am-InGaZnO4, O atom (bonded to 3 In and 1 Zn; 3.17 Å from the defect) at an O vacancy holding one H (charge -1; as H on metal; the missing O was bonded to 1 Ga and 3 Zn; nearest metals Zn at 1.8 Å, Zn at 1.9 Å, Zn at 2.0 Å, Ga at 3.0 Å and In at 3.3 Å) by HSE06 on r²SCAN geometries (remark: such values missed their lab check; a learned potential made the glass; it may ionize in a larger cell; metals trap two of the electrons, and in HSE06 such forms are almost never as stable as charge +1) => ¹⁷O C_Q -3.43 MHz